Simulation summary

| crystal | case | theory | shortest distance from the molecule's O to the surface's Cu [Å] | height of the precursor's Ru above the undisturbed layer's top heavy atom [Å] | net Bader charge of the adsorbed molecule [e] |
|---|---|---|---|---|---|
| clean Cu(111) surface | RuO4 adsorbed on a full inhibitor layer of trichloro(propyl)silane (bound by Si(nPr)Cl3 → SiC3H7Cl2* + Cl*; 2.0 per nm²), less one molecule per cell,, surface cell area 1.48 nm² | r²SCAN+rVV10 | 1.93 | -1.8 | -1.98 |